Task: estimate the r2SCAN+U result for NiIr2F9 (P321).
Answer: worst-axis resistivity scaling figure of merit ρ0 × λ 353 ×10⁻¹⁶ Ω m² and spin polarisation of the current 100 %

Task: estimate the r2SCAN result for Cu6 Pd12 Se1 (R-3, rhombohedral).
Answer: worst-axis resistivity scaling figure of merit ρ0 × λ 20.1 ×10⁻¹⁶ Ω m²

Q: What does r2SCAN+rVV10 give for Al1 La3 Se2 (Immm, orthorhombic)?
A: The worst-axis resistivity scaling figure of merit ρ0 × λ is 53.1 ×10⁻¹⁶ Ω m².

Task: estimate the r2SCAN result for Al3 Ni1 Pt1 Rh1 Zr3 (P-6, hexagonal).
Answer: worst-axis resistivity scaling figure of merit ρ0 × λ 98.7 ×10⁻¹⁶ Ω m²

Q: What does r2SCAN give for Au3 La1 Pt2 (P6/mmm, hexagonal)?
A: The worst-axis resistivity scaling figure of merit ρ0 × λ is 34.4 ×10⁻¹⁶ Ω m².

Task: estimate the r2SCAN result for Sc6Ge2BiSe3 (C2/m).
Answer: worst-axis resistivity scaling figure of merit ρ0 × λ 42.4 ×10⁻¹⁶ Ω m²

Task: estimate the r2SCAN result for Ag3 In1 Zn2 (Pmmn, orthorhombic).
Answer: worst-axis resistivity scaling figure of merit ρ0 × λ 12.9 ×10⁻¹⁶ Ω m²

Q: What does r2SCAN give for La4IrCu3 (Pmm2)?
A: The worst-axis resistivity scaling figure of merit ρ0 × λ is 26.5 ×10⁻¹⁶ Ω m² and the spin polarisation of the current is -10 %.